* monoclinic HfO2 (P21/c), F on O's site next to La on Hf's site, charge 0, on the O site with 3 Hf at 2.04 to 2.14 Å, atom: F with 2 Hf at 2.17 Å, 1 La at 2.46 Å and 6 O at 2.62 to 2.75 Å, part of the defect: r2SCAN ΔSCF (remark: such values missed their lab check, which had only other elements) F 1s core-level binding energy shift relative to substitutional F on the O site in charge state +1 -0.54 eV, initial-state component of the F 1s XPS chemical shift, referenced to fluorine substituting for oxygen in the +1 charge state -0.52 eV, final-state component of the F 1s CLS (vs. F_O with q = +1) -0.02 eV